DFT results

| crystal | symmetry | case | functional | remark | result |
|---|---|---|---|---|---|
| H-passivated Si(111) | - | reaction GeH3(g) + H* → GeH4(g) (abstraction by a radical) at a surface Si atom, 1.15 nm² slab cell | RPBE//r²SCAN+rVV10 | not checked against measurements | ΔE_ads before reaction (negative if bound) 0.16 eV; reaction energy with both reactants and products at infinite separation -0.26 eV; energy of the adsorbed products relative to the separated reactants, before desorption -0.16 eV; desorption energy E_des (gaseous product) -0.10 eV |
| cubic zirconium(IV) carbide | Fm-3m, no. 225 | zinc diffusion via vacancies, occupying the Zr lattice site, associated with a missing Zr atom | RPBE on r²SCAN geometries | not checked against measurements; a lower path may be missing; activation energies built on it missed their lab check | E_m (3D) 4.15 eV; maximum saddle-point energy of the dopant-moving jumps, with the lowest dopant–vacancy pair as zero 3.14 eV |
| a-GaZnO (Ga:Zn = 1:5) | - | O atom (neighbours Zn at 1.95 Å (which has 4 O), Zn at 1.97 Å (4 O), Zn at 1.99 Å (4 O), Zn at 2.01 Å (4 O); 2.16 Å from the defect) at an O vacancy (charge +2; the missing O was bonded to 4 Zn; nearest metals Zn at 2.1 Å, Zn at 2.4 Å, Zn at 2.5 Å, Zn at 2.5 Å and Zn at 3.0 Å), 1 eV broadening applied, energy calibrant: measured ZnO peak | r²SCAN with half a core hole | such values missed their lab check; a learned potential made the glass | O K-edge onset energy (σ = 0.25 Mb) 531.89 eV; center of mass of the O K-edge XAS spectrum between 528 and 548 eV 538.99 eV; photon energy of the 1st of 3 absorption maxima at the oxygen K edge 534.8 eV; hν at the 2nd of 3 O K-edge absorption maxima 537.7 eV; E_peak (O K-edge absorption, peak 3 of 3) 546.9 eV |
| HfO2/SiO2/Si(001) | - | O atom (bonded to 2 Si at 1.62 Å with an angle of 147°; 3.4 Å from the defect's centre; 2.5 Å into the amorphous SiO2 from the Si/SiO2 interface at the channel's upper face) at a Si dangling bond (backed by two Si and one O) with added NH2 (charge 0; 0.2 Å into the amorphous SiO2 from the Si/SiO2 interface at the channel's upper face) in a stack | r²SCAN ΔSCF on HSE06 geometries | atoms' shifts narrowly missed their lab check; one small model of the interface | O 1s CLS vs. the average BE in the interior of the defect-free a-SiO2 layer atop the channel 0.10 eV |
| monoclinic zirconium oxide | P2_1/c, no. 14 | Mg_Zr–Hf_Zr pair, charge -1, spin 1/2, about C1 symmetry, nucleus: Mg with 6 O at 2.02 to 2.24 Å, part of the defect, 2.18 Å from the atom with the most spin | PBEsol on HSE06 geometries | this charge is never the stable one; the isotropic part lacks core polarization | A_iso(²⁵Mg) 1.98 MHz; axial component b of the ²⁵Mg hyperfine tensor (A_∥ = A_iso + 2b) -0.17 MHz |
| bare Rh(111) substrate | - | ordered monolayer of the phosphonic acid C7H9O3P (R-PO(OH)2 → RPO3H* + ½ H2, R = benzyl) | optB88-vdW on rev-vdW-DF2 geometries | not checked against measurements; a small difference, which magnifies errors | energy change per molecule added on taking the packing density from 3.22 to 4.02 per nm² (negative if energy is released) -1.9 eV; energy change per molecule added on taking the packing density from 4.02 to 4.60 per nm² (negative if energy is released) -1.1 eV |
| monoclinic hafnium dioxide | - | Zr_Hf–La_Hf pair, total magnetic moment 2 μB for q = +1 and 1 μB for q = 0 | HISS | the host also self-traps holes; such values missed their lab check | vertical valence-band-to-defect transition energy, initial charge +1 2.18 eV |
| (101)-oriented alpha-cristobalite SiO2 with 4.9 Q3 Si-OH surface sites per nm² | - | band of the Si-O stretch of OH bonded to Si (mixed with the motion of the slab's own bonds; 2 modes per cell) at the reacting site before the step O-HfBr3* + NH3 → O-HfBr2(NH2)* + HBr (earlier: HfBr4 binds at O-H and loses Br as HBr), lateral cell size 1.6 nm² | rev-vdW-DF2 | not checked against measurements | IR intensity per cell from the dynamic dipole normal to the surface 6.0 km/mol |
| amorphous Ga-Zn oxide (Ga:Zn = 2:1) | - | Ga atom (bonded to 4 O; 3.14 Å from the defect) at interstitial H (charge -1; as H on metal; nearest metals Ga at 1.6 Å, Ga at 2.5 Å, Zn at 2.6 Å, Ga at 2.9 Å and Ga at 3.1 Å) | LAK on r²SCAN geometries | such values missed their lab check; a learned potential made the glass; usually not the lowest form at this charge | ⁷¹Ga quadrupole coupling C_Q (eQV_zz/h) 11.7 MHz |
| m-ZrO2(-111), clean surface | - | reaction Zr(CH3COO)2* + CH3COOH(g) → Zr(CH3COO)3* + H* (on O) at a top Zr atom (originally bonded to 6 O), lateral cell area of 1.33 nm² | HSE06-D3(BJ)//r²SCAN+rVV10 | not checked against measurements; a state may be metastable | reaction energy of ligand uptake -1.93 eV |
| orthorhombic rhodium monosilicide | Pnma, no. 62 | Pd_Si defect, Δμ_i ≤ 0 and vacancy E_f ≥ 0 as the only bounds on the rich limits, no limits from other compounds | optB86b-vdW on r²SCAN geometries | not checked against measurements | solution energy of Pd under Rh-rich conditions, relative to bulk Pd 1.31 eV; solution energy of Pd under Si-rich conditions, relative to bulk Pd 2.88 eV |
| rutile TiO2 supercell (16 formula units) with 3 P and 1 Li substituting for Ti atoms | - | relaxed to zero stress, lowest-energy configuration sampled, SG P1 | HSE06 on r²SCAN+rVV10 geometries | not checked against measurements; the rutile cell can't hold a distortion that may lower it | theoretical VBM–CBM gap 3.87 eV |
| reaction Ni(EtCp)2* → Ni(EtCp)* + (EtCp)* on Al/Ni-terminated NiAl(110) precovered with 11.0 H per nm² | - | simulation cell of 1.64 nm² in the surface plane | harmonic transition-state theory on RPBE//rev-vdW-DF2 | any barrier to entering the layer is left out; may be too fast, as any rise to the separated fragments isn't counted | log10 of the reactive sticking probability at 300 °C, assuming no blocking by the layer -21.1 |
| alpha-Al2O3 | R-3c | Hf on Al's site next to Zn on Al's site, charge -1, spin 1/2, about C1 symmetry, nucleus: Al with 6 O at 1.78 to 2.01 Å, 3.63 Å from the atom with the most spin | r²SCAN on HSE06 geometries | the isotropic part lacks core polarization | isotropic component of the aluminum-27 hyperfine interaction 38.7 MHz; axial part b of the aluminum-27 hyperfine interaction (A∥ = A_iso + 2b) 1.37 MHz |
| single-layer WS2 with an amorphous HfO2 overlayer | - | O atom (bonded to 2 Hf at 1.91 to 1.97 Å with an angle of 122°; 2.3 Å from the defect's centre; 1.2 Å into the amorphous HfO2 from the interface) at an O vacancy (charge +2; 3.2 Å into the amorphous HfO2 from the interface) in a stack | HSE06 on HSE06+D3(BJ) geometries | one small model of the interface | q_IAO(O) in the ground state -0.72 e |
| O-modified Al(110) (4.4 O nm⁻² added to the bare surface) | - | recoil ejection of AlO from the surface, single trajectory, E_recoil = 11.85 eV, whole-group kick of AlO (shared ligands counted) outward along the normal, 1 Al-Al + 3 Al-O + 1 O-Al anchoring bonds, Al depth 0.94 Å below the highest atom, 0.90 nm² cell at 0 K, departing fragment = kicked atoms + attached ligands − anything broken off | r²SCAN molecular dynamics | - | m_sph of the departing fragment at t = 7.54 fs 0.00 μB; m_sph of the departing fragment at t = 16.08 fs 0.00 μB; m_sph of the departing fragment at t = 26.17 fs 0.13 μB; m_sph of the departing fragment at t = 40.06 fs 0.28 μB; m_sph of the departing fragment at t = 62.56 fs 0.00 μB; m_sph of the departing fragment at t = 83.57 fs 0.00 μB |
| the transition state of the gas-phase protolysis SiH3N(CH3)2 + (CH3)2NNH2 → SiH3NHN(CH3)2 + HN(CH3)2 | - | singlet path | ωB97X-D3(BJ) | - | imaginary frequency magnitude 1326 cm^-1; Σq_Hirshfeld (atoms of reactant 1) 0.01 e |
| amorphous In-Zn oxide (In:Zn = 5:1) | - | O atom (bonded to 4 In; 3.59 Å from the defect) at an O vacancy holding two H (charge +2; as one H on metal and a hydroxyl; the missing O was bonded to 2 In and 1 Zn; nearest metals Zn at 1.9 Å, In at 2.3 Å, In at 2.5 Å, Zn at 2.7 Å and In at 3.4 Å) | r2SCAN meta-GGA | such values missed their lab check; a learned potential made the glass | ¹⁷O quadrupole coupling constant (C_Q) 3.52 MHz; η (EFG) 0.67 |
| NbSi2 | P6222 | Mo on Si's site, rich limits set by the pure elements or spontaneous vacancies, ignoring other compounds | PBEsol on r²SCAN geometries | not checked against measurements | solution energy of Mo under Nb-rich conditions, relative to bulk Mo 1.63 eV; solution energy of Mo under Si-rich conditions, relative to bulk Mo 2.62 eV |
| gas-phase oxidative addition TaHCp2 + HF → TaH2Cp2F | - | - | transition-state theory with Eckart tunneling on ωB97M-V//ωB97X-D3(BJ) | this method missed its lab check on rates; needs a change of spin, so may be far slower; overstated, as the saddle lies below the reactants; may be far slower at low pressure; a path in another spin may be far faster; strong spin-orbit coupling is left out | log10 of the per-collision reaction probability for the singlet pathway at 100 °C in the high-pressure limit -3.1; log10 of the per-collision reaction probability for the singlet pathway at 200 °C in the high-pressure limit -3.4; log10 of the per-collision reaction probability for the singlet pathway at 300 °C in the high-pressure limit -3.6; log10 of the per-collision reaction probability for the singlet pathway at 400 °C in the high-pressure limit -3.7 |
| a-InGaO (In:Ga = 3:1) | - | O atom (of a hydroxyl; neighbours Ga at 1.94 Å (which has 4 O), In at 2.29 Å (5 O), In at 2.35 Å (6 O); H at 0.978 Å; 0.98 Å from the defect) at interstitial H (charge +1; as a hydroxyl; nearest metals Ga at 2.4 Å, In at 2.6 Å, In at 2.7 Å, In at 3.4 Å and In at 3.6 Å), 1 eV broadening applied, energy calibrant: measured ZnO peak | r²SCAN with half a core hole | such values missed their lab check; a learned potential made the glass | O K-edge onset energy (σ = 0.25 Mb) 534.58 eV; center of mass of the O K-edge XAS spectrum between 528 and 548 eV 540.01 eV; photon energy of the 1st of 3 absorption maxima at the oxygen K edge 538.2 eV; hν at the 2nd of 3 O K-edge absorption maxima 540.2 eV; E_peak (O K-edge absorption, peak 3 of 3) 543.1 eV |
| cubic titanium(III) nitride | Fm-3m, no. 225 | pure shear stress on the (111) plane in the [1-10] direction | r2SCAN meta-GGA | - | volume strain ε_V under 1.4% applied shear strain 0.0 %; volume strain ε_V under 3.5% applied shear strain 0.1 %; volume strain ε_V under 7% applied shear strain 0.4 %; volume strain ε_V under 10.5% applied shear strain 1.0 %; volume strain ε_V under 14% applied shear strain 1.7 %; volume strain ε_V under 17.5% applied shear strain 2.6 % |
| S-doped 3C-SiC (F-43m, 7.6×10²⁰ cm⁻³, 1.56% of Si sites substituted) | - | periodic impurity array (q = 0), undoped r2SCAN latt. params., site sym. -43m, w/o SOC | HSE06 on r²SCAN geometries | not checked against measurements; another form is close in energy, and other methods may prefer it | Fermi-surface band velocity as a fraction of the undoped band's, corrected for folding by the dopant superlattice 0.97; spectral weight of the band crossing E_F after unfolding 88 %; S-projected weight of the band at E_F 8.6 %; fraction of the band on the replaced host atom prior to doping, at the Fermi surface 1.1 % |
| the reaction Zn(iPr-amd)(C2H5)* → Zn(iPr-amd)* + C2H5* on Cu(111) | - | iPr-amd: N,N'-diisopropylacetamidinate | optB88-vdW//rev-vdW-DF2 | the same calculation in rev-vdW-DF2 missed its lab check | E_TS − E_IS, with the adsorbed reactant as initial state 0.66 eV; apparent activation barrier, referenced to the gas-phase reactant -1.02 eV |
| cubic gallium monoarsenide | - | Ag_Ga defect, charge -1, spin 1/2, about C1 symmetry, nucleus: Ga with 4 As at 2.43 to 2.47 Å, 2.43 Å from the atom with the most spin | HSE06 hybrid DFT | sensitive to the k-mesh | integrated spin magnetization in the atom's Voronoi volume 0.009 electrons; spin-up minus spin-down s occupation in the atom's PAW sphere -0.002 electrons; p-projected spin magnetization within the atom's PAW sphere 0.001 electrons; N_d↑ − N_d↓ in the atom's PAW sphere 0.007 electrons |
| hexagonal La2O3 | P-3m1 | Al on La's site next to Si on La's site, charge -1, C1 symmetry, local vibrational mode: the highest of 7, mainly a stretch of O-Al | r2SCAN meta-GGA | its lab check passed, but had no case like this; the structure may be metastable in r2SCAN | harmonic wavenumber ν̃ 721 cm^-1; harmonic wavenumber for ²⁸Si → ³⁰Si isotopic substitution at the Si atom of the defect 720 cm^-1; ω_harm (¹⁶O→¹⁸O, one O at 1.77 Å from defect Al) 709 cm^-1 |
| the reaction cyclo[CH2CH2CH2CHCHCH]* → chd* + H* on Si/Ti-terminated Ti5Si3(0001) | - | chd: 1,3-cyclohexadiene | r²SCAN+rVV10//rev-vdW-DF2 | the same calculation in rev-vdW-DF2 missed its lab check; run without spin, with rev-vdW-DF2's change with spin added; the program warned about an electronic state | E_TS − E_IS, with the adsorbed reactant as initial state 0.66 eV |
| a-InZnO (In:Zn = 2:1) | - | O atom (bonded to 3 In and 1 Zn; 1.74 Å from the defect) at interstitial H (charge -1; as a hydroxyl; nearest metals In at 2.4 Å, In at 2.5 Å, In at 2.6 Å, Zn at 2.6 Å and In at 2.9 Å) | r2SCAN meta-GGA | such values missed their lab check; a learned potential made the glass; the structure isn't a minimum in HSE06; it may ionize in a larger cell; metals trap two of the electrons, and in HSE06 such forms are almost never as stable as charge +1; includes a lasting rearrangement of the glass | ¹⁷O quadrupole coupling constant (C_Q) -2.19 MHz; η (EFG) 0.79 |
| isolated Hf adatom on clean β-Mo2N(001) | - | - | RPBE | the same calculation in r2SCAN+rVV10 missed its lab check on metal adatoms | E_ad, free-atom reference (negative for exothermic adsorption) -4.786 eV |
| 4H-SiC(0001) with one OH on every top-layer Si atom | - | ordered monolayer of the aminosilane C15H36N2Si (O-H* + R-SiMe2(NMe2) → O-SiMe2R* + HNMe2, R = 11-aminoundecyl) | rev-vdW-DF2 | this kind of calculation missed its lab check; on the hexagonally stacked one of this polytype's two terraces | surface density that minimises the energy per adsorbed molecule (2.04, 2.44 and 3.05 compared) 2.04 molecules/nm² |
| zircon-type ZrSiO4 | - | La_Zr–F_O pair, most favourable atomic arrangement for each defect charge | HSE06 hybrid DFT | the supercell may bias an open shell's anisotropy; not checked against measurements | ε(+1/0) − E_VBM at ΔV/V = -1.5% (hydrostatic) 0.240 eV; ε(+1/0) − E_VBM at ΔV/V = +1.5% (hydrostatic) 0.281 eV; thermodynamic transition level ε(+1/0) relative to the valence band maximum under -2% biaxial strain in the (001) plane 0.319 eV; thermodynamic transition level ε(+1/0) relative to the valence band maximum under +2% biaxial strain in the (001) plane 0.202 eV; (+1/0) charge transition level above the VBM at -1% strain under uniaxial stress along [100], most favorable defect orientation 0.289 eV; (+1/0) charge transition level above the VBM at +1% strain under uniaxial stress along [100], most favorable defect orientation 0.263 eV |
| wurtzite aluminium nitride | P6_3mc, no. 186 | O_N–O_N pair, charge +1, spin 1/2, about Cs symmetry, nucleus: N with 4 Al at 1.88 Å, 3.59 Å from the atom with the most spin | HSE06 hybrid DFT | this charge is never the stable one | principal component of A(¹⁴N) with the smallest absolute value 34.3 MHz; ¹⁴N HFC principal value A_ii (second largest in magnitude) 34.5 MHz; largest-magnitude principal component of the nitrogen-14 hyperfine interaction 43.5 MHz; core spin-polarisation contribution to the ¹⁴N Fermi contact term -2.28 MHz |